RPBE gives the hcp Ru (11$\bar{2}$2)[1$\bar{1}$00] symmetrical tilt grain boundary containing F (1.06 solute atoms per nm²) (remark: the same calculation in r2SCAN missed its lab check) a lowest segregation energy E$_{seg}$,min with respect to the most stable solute site in bulk Ru (negative if bound) of -0.93 eV.
GGA-PBEsol predicts that scandium interfacial diffusion at the coincidence-lattice interface of Ru(0001) against Ti-terminated TiN(111) (matched at 16:13 surface cells, rotated by 13.9°, TiN strained by 0.3% and 0.3%) (remark: the same calculation in r2SCAN missed its lab check; an idealized interface) has a segregation energy referenced to the solute's lowest-energy site in bulk Ru (negative values favor segregation) of -0.33 eV.